We ran r2SCAN+rVV10 on LiCu2Bi9 [#156] and found that its V/N is 30 Å³/atom.